Calculated properties

formula & space group & system & theory & result \\
\hline
ZrTiH₂ & Pmmm & +3% uniaxial deformation along [010] & PBEsol & longest center-to-vertex distance in the Zr coordination polyhedron 2.018 Å; mean transverse strain ε_trans -0.885 % \\
ZrTiO4 & Pmma & -0.75% uniaxial strain along [010] & PBEsol & longest center-to-vertex distance in the Zr coordination polyhedron 2.183 Å; mean transverse strain ε_trans 0.277 % \\
LuZr & Cm & -1.6% uniaxial deformation along [010] & PBEsol & longest center-to-vertex distance in the Zr coordination polyhedron 3.372 Å; mean transverse strain ε_trans 0.354 % \\
HfZr₅N₆ & C2/m & +2% equibiaxial strain in (100) & PBEsol & longest center-to-vertex distance in the Zr coordination polyhedron 2.343 Å; perpendicular strain ε_⊥ along the (100) normal -1.272 % \\
HfZrTi₂Si₈ & Cm & P = 4 GPa & PBE & longest center-to-vertex distance in the Zr coordination polyhedron 2.983 Å; volumetric strain -2.916 % \\
HfZr₃S₈ & P1 & - & PBE & longest center-to-vertex distance in the Zr coordination polyhedron 2.728 Å \\
Pb₂ZrSnO₆ & Pmm2 & - & r²SCAN & longest center-to-vertex distance in the Zr coordination polyhedron 2.165 Å \\
HfZrO₄ & P2₁/m & +1.6% equibiaxial strain in (001) & PBEsol & longest center-to-vertex distance in the Zr coordination polyhedron 2.086 Å; perpendicular strain ε_⊥ along the (001) normal -1.236 % \\
ZrI4 & P2/c & +2.4% uniaxial strain along [100] & PBE+D3(BJ) & longest center-to-vertex distance in the Zr coordination polyhedron 3.027 Å; mean transverse strain ε_trans -0.571 % \\
ZrTiSe₄ & P2/m & +2.4% equibiaxial strain in (100) & r2SCAN+D3(BJ) & longest center-to-vertex distance in the Zr coordination polyhedron 2.691 Å; perpendicular strain ε_⊥ along the (100) normal -1.271 % \\
ZrSi₂ & Fddd & -1.5% equibiaxial strain in (001) & PBEsol & longest center-to-vertex distance in the Zr coordination polyhedron 2.910 Å; perpendicular strain ε_⊥ along the (001) normal 0.450 % \\
CuZr & Cm & -1% biaxial strain in the (010) plane & PBEsol & longest center-to-vertex distance in the Zr coordination polyhedron 3.344 Å; perpendicular strain ε_⊥ along the (010) normal 0.960 % \\
SrZrC₂I₂ & Cm & +1.6% equibiaxial strain in (001) & PBE+D3(BJ) & longest center-to-vertex distance in the Zr coordination polyhedron 2.672 Å; perpendicular strain ε_⊥ along the (001) normal -0.898 % \\
Zr₂NiP & P2₁/m & +0.8% equibiaxial strain in (001) & PBE & longest center-to-vertex distance in the Zr coordination polyhedron 2.870 Å; perpendicular strain ε_⊥ along the (001) normal -0.701 % \\
Pb3ZrTi2O9 & Pm & -0.5% uniaxial strain along [010] & PBEsol & longest center-to-vertex distance in the Zr coordination polyhedron 2.106 Å; mean transverse strain ε_trans 0.295 % \\
ZrO₂ & Pca2₁ & -1% equibiaxial strain in (001) & PBEsol & longest center-to-vertex distance in the Zr coordination polyhedron 2.236 Å; perpendicular strain ε_⊥ along the (001) normal 0.698 % \\